Calculated properties

B9O13Cl (space group C2, No. 5) by r2SCAN+rVV10 => theoretical minimum direct band gap 6.00 eV